First-principles data

With LDA, we obtain for the (111) L12 zirconium trialuminide surface (Pm-3m) (slab thickness = 7.1 Å) an electron work function of 4.7 eV. As measured, ZrAl3 (phase not stated) has a work function of 3.31 eV (1400 K, approximate).
Calculations on the (10-10) hexagonal Cu2 Ga1 Zr1 surface (P63/mmc) (slab thickness = 3.6 Å) with r²SCAN yield an electron work function of 3.7 eV.
With r²SCAN, we obtain for the (10-11) rhombohedral Co7 Ta6 surface (R-3m) (slab thickness = 8.2 Å) an electron work function of 4.2 eV.
Calculations on the (10-11) rhombohedral Co3 Cu2 surface (R-3m) (slab thickness = 4.3 Å) with r2SCAN+rVV10 yield an electron work function of 4.5 eV.
Calculations on the (101) tetragonal As2 Sb1 Sn4 surface (I-42m) (slab thickness = 15.7 Å) with r2SCAN-L yield an electron work function of 4.3 eV.
Calculations on a free-standing 2D crystal of Hf1 S1 Se3 Ti1 with GGA-PBEsol yield an electron work function of 5.4 eV.
Calculations on the (0001) hexagonal Co3 Ni3 V1 surface (P63/m) (slab thickness = 10.0 Å) with GGA-PBEsol (remark: doubtful) yield an electron work function of 5.1 eV.
With HSE, we obtain for the (10-10) hexagonal As3 Ca2 Pd6 surface (P-62m) (slab thickness = 12.6 Å) an electron work function of 4.0 eV.
With GGA-PBEsol, we obtain for the (010) monoclinic Al1 Co2 Ni1 Pt2 surface (C2/m) (slab thickness = 3.7 Å) an electron work function of 5.0 eV.
Calculations on the (10-10) hexagonal Bi2 In6 Ni1 surface (P-62m) (slab thickness = 20.6 Å) with HISS yield an electron work function of 4.3 eV.
With GGA-PBEsol, we obtain for the (110) tetragonal Co2 Fe3 Ni3 surface (P4mm) (slab thickness = 8.6 Å) an electron work function of 4.7 eV.
With HSE, we obtain for a (100) film of TaGa2Al (about 11 Å thick ({110} on the underlying tetragonal axes), with In for the outermost Al) an electron work function of 4.3 eV.
With rev-vdW-DF2, we obtain for the (010) orthorhombic P1 Rh1 Ta1 surface (Pnma) (slab thickness = 5.6 Å) an electron work function of 4.9 eV.
Calculations on the (010) orthorhombic Ag3 F2 Se1 surface (Immm) (slab thickness = 5.2 Å) with r²SCAN (remark: doubtful) yield an electron work function of 5.3 eV.
With WC, we obtain for the (100) orthorhombic C4 Mo1 W3 surface (Imm2) (slab thickness = 7.2 Å) an electron work function of 4.3 eV.
With GGA-PBEsol, we obtain for the (010) orthorhombic Al2 Nb1 Ni1 Ru2 surface (Amm2) (slab thickness = 6.3 Å) an electron work function of 4.6 eV.
Calculations on the (110) surface of Ru3CoNiAl5 (P4mm) (6.3 Å film) with r²SCAN yield an electron work function of 4.8 eV.
With r²SCAN, we obtain for Ga substituting for Pt (site 1 of 2) in a sheet of HfTiPt2Se8 (1 in 4) an electron work function of 5.9 eV.
With MS1, we obtain for the (311) cubic Al1 Pt3 surface (Pm-3m) (slab thickness = 7.0 Å) an electron work function of 5.1 eV.
Calculations on the (001) orthorhombic Ge1 Rh5 Sc6 surface (Immm) (slab thickness = 20.5 Å) with r²SCAN yield an electron work function of 3.8 eV.
Calculations on the (110) surface of MgPdAuZn (F-43m) (6.6 Å film) with GGA-PBEsol yield an electron work function of 4.4 eV.
Calculations on the (110) surface of Li2CdGe (Fm-3m) (9.0 Å film) with LDA yield an electron work function of 3.7 eV.
Calculations on the (311) fluorite-type platinum dialuminide surface (slab thickness = 3.6 Å) with BEEF-vdW yield an electron work function of 4.4 eV.
Calculations on the (110) surface of AgCu (P4/mmm) (4.1 Å film) with vdW-DF-C09 yield an electron work function of 4.5 eV.
Calculations on the (100) surface of NiZrP2 (P4/nmm) (7.2 Å film) with r²SCAN yield an electron work function of 4.6 eV.
With GGA-PBEsol, we obtain for the (0001) hexagonal Al3 Mg3 Zn1 surface (P63/m) (slab thickness = 11.7 Å) an electron work function of 3.8 eV.
With GGA-PBEsol, we obtain for the (110) surface of RhNi4 (I4/m) (7.9 Å film) an electron work function of 4.6 eV.
With GAM, we obtain for substitutional As on the S site (As_S) (next to 2 Cu and 2 Zr) in a sheet of Cu2 S3 Zr1 (1-in-18 replacement) an electron work function of 5.6 eV.
Calculations on the (100) monoclinic Ge1 Hg1 Se1 surface (P21/m) (slab thickness = 15.7 Å) with optB88-vdW yield an electron work function of 4.4 eV.
Calculations on the (100) surface of Hf2In4Ga (P4/mbm) (15.0 Å film) with OFR2 yield an electron work function of 3.8 eV.
Calculations on the (101) surface of CaZr4Zn5 (P4/mmm) (9.9 Å film) with HSE yield an electron work function of 3.6 eV.
With optB88-vdW, we obtain for the (110) cubic Au1 In1 Sc1 Zn1 surface (F-43m) (slab thickness = 4.7 Å) an electron work function of 4.4 eV.